Computed values

Q: What does r²SCAN give for the bcc Mo(110) / Mo-terminated A15 Mo3Si(001) junction (sequence from the lowest layer up, 20:6 near-coincidence of surface cells, strains within 2%, 10° rotation between one crystal's close-packed rows and the next's) (remark: an idealized interface; a layer is distorted or partly rebuilt)?
A: The net charge per unit area of the bottom Mo from Bader analysis is 0.2 e/nm² and the upper-Mo3Si net Bader charge per unit area is -0.2 e/nm².